Q: What does PBEsol+SOC give for NaICl6 (R-3)?
A: The lowest optical-branch frequency at the BZ center (negative for an imaginary mode) is 64.18 1/cm.

Q: What does AM05 give for the sodium copper fluoride NaCuF6 (R-3m) (external pressure of 1.5 GPa)?
A: The theoretical E_gap is 0.00 eV.

Q: What does hybrid DFT (HSE06) give for L12 Cu3Pd (Pm-3m)?
A: The electronic DOS in a window of about ±0.2 eV centered on the Fermi energy is 0.243 states/eV per atom.

Q: What does DFT-PBEsol give for Ga2InNSb2 (Cm) (remark: without LO-TO splitting)?
A: The ω_max(Γ) is 550 1/cm.